Simulation summary

crystal & space group & system & theory & remark & result \\
\hline
TiNbCN & P-1 & neutral N vacancy (next to 2 Nb and 4 Ti), 32-atom cell & r²SCAN & - & density of states within about 0.4 eV of the Fermi level 0.356 states/eV per atom \\
BiVC2 & P3m1 & zirconium-on-vanadium substitution (5-fold site), 12.5% Zr & PBE+rVV10L & - & density of states within about 0.4 eV of the Fermi level 0.457 states/eV per atom \\
ZrCoH3 & Cmcm & - & PBEsol & - & density of states within about 0.4 eV of the Fermi level 0.455 states/eV per atom \\
Ti2VCN2 & P3m1 & - & LDA & - & density of states within about 0.4 eV of the Fermi level 0.449 states/eV per atom \\
Ge5Si2C & P3m1 & neutral carbon-on-silicon antisite defect (next to 4 Ge), under -0.5% of biaxial strain in the (0001) plane (on the ordered crystal's own axes), 32-atom cell & GFN1-xTB (tight binding) & - & density of states within about 0.4 eV of the Fermi level 0.165 states/eV per atom \\
SnGe3 & I-42d & - & PBE & - & density of states within about 0.4 eV of the Fermi level 0.468 states/eV per atom \\
In3GaN2As2 & P-4m2 & - & PBEsol & - & density of states within about 0.4 eV of the Fermi level 0.177 states/eV per atom \\
ZrPtSi2 & Pmc21 & - & r²SCAN & - & density of states within about 0.4 eV of the Fermi level 0.454 states/eV per atom \\
Nb6InSn & Pm-3 & neutral indium-on-tin antisite defect, 32-atom cell & RPBE & - & density of states within about 0.4 eV of the Fermi level 1.226 states/eV per atom \\
Ga & R-3m & - & r²SCAN & - & density of states within about 0.4 eV of the Fermi level 0.228 states/eV per atom \\
Cr3Fe3Ir2 & P-6m2 & nickel-on-iron substitution, 1 in 9 & r2SCAN+SOC & - & density of states within about 0.4 eV of the Fermi level 0.977 states/eV per atom \\
Ti6CP5 & P2/m & - & PBEsol & - & density of states within about 0.4 eV of the Fermi level 0.552 states/eV per atom \\
W2NiAl5 & P4/mmm & - & PBEsol & doubtful & density of states within about 0.4 eV of the Fermi level 0.485 states/eV per atom; spin polarisation near the Fermi level -11.49 % \\
In2AuSb3 & Cm & - & PBE & - & density of states within about 0.4 eV of the Fermi level 0.476 states/eV per atom \\
Hf2SSe2Te & P3m1 & I substituting for S, 1 in 4 & r2SCAN+D3(BJ) & doubtful & density of states within about 0.4 eV of the Fermi level 0.222 states/eV per atom \\
MoW3Te8 & - & sheet & revPBE & - & density of states within about 0.4 eV of the Fermi level 0.233 states/eV per atom \\
Si3C2Ge & I-4m2 & gallium-on-silicon substitution (next to 4 C), 1 in 15 & LDA & - & density of states within about 0.4 eV of the Fermi level 0.177 states/eV per atom \\
Ti3CN2 & P-3m1 & neutral titanium vacancy (next to 3 C and 3 N), 24-atom cell & r²SCAN & - & density of states within about 0.4 eV of the Fermi level 0.230 states/eV per atom \\
CoSe & P-3m1 & iron-on-cobalt substitution, 1 in 18 & PBEsol & doubtful & density of states within about 0.4 eV of the Fermi level 0.929 states/eV per atom \\
Zr4Ni2N & Fd-3m & tin-on-zirconium substitution (6-fold site), 1 in 16 & PBEsol & - & density of states within about 0.4 eV of the Fermi level 0.928 states/eV per atom \\
Y5Si3 & P63/mcm & - & rev-vdW-DF2 & - & density of states within about 0.4 eV of the Fermi level 0.660 states/eV per atom \\
PdSe2 & Pa-3 & Cu substituting for Pd, 1 in 8 & r²SCAN & - & density of states within about 0.4 eV of the Fermi level 0.543 states/eV per atom \\
KNb4O5F & P4/mmm & boron-on-oxygen substitution (4-fold site), 20% B & PBEsol & - & density of states within about 0.4 eV of the Fermi level 0.436 states/eV per atom \\
nickeline (NiAs) & P63/mmc & (11-20) slab, 3.6 Å film & PBE & - & density of states within about 0.4 eV of the Fermi level 0.514 states/eV per atom \\
Ti2Pd3Si2 & R3m & - & PBEsol & - & density of states within about 0.4 eV of the Fermi level 0.457 states/eV per atom \\
HfSi2 & C2/c & - & PBEsol & - & density of states within about 0.4 eV of the Fermi level 0.247 states/eV per atom \\
NbAsP & C2/m & neutral P-on-As antisite, 36-atom cell & r²SCAN & - & density of states within about 0.4 eV of the Fermi level 0.133 states/eV per atom \\
InGa6As2Sb5 & R3m & neutral interstitial arsenic, 42-atom cell & BLYP & - & density of states within about 0.4 eV of the Fermi level 0.109 states/eV per atom \\
CaCu5 & P6/mmm & zirconium-on-calcium substitution, 1 in 6 & PBEsol & - & density of states within about 0.4 eV of the Fermi level 0.442 states/eV per atom \\
TiZrCN & R3m & - & r2SCAN+rVV10 & - & density of states within about 0.4 eV of the Fermi level 0.287 states/eV per atom \\
PaSO & F-43m & arsenic-on-sulfur substitution, 1 in 8 & PBEsol & - & density of states within about 0.4 eV of the Fermi level 1.590 states/eV per atom \\
BaFe2Al9 & P6/mmm & - & SCAN & doubtful & density of states within about 0.4 eV of the Fermi level 0.502 states/eV per atom \\